Computed values

When a surface Al atom (bonded to 6 O; 1.0 Å below the surface's top heavy atom; one of 7 alike) of pristine α-Al2O3(0001) is calculated with r²SCAN ΔSCF on r²SCAN+rVV10 geometries, the aluminum 2p3/2 core-electron binding energy shift (ΔCEBE) from the same level in the substrate is -0.51 eV, the Al 2p3/2 core-level shift excluding final-state screening, relative to the same line of the substrate is -0.68 eV and the final-state (screening) contribution to the Al 2p3/2 binding energy shift from the substrate line is 0.17 eV.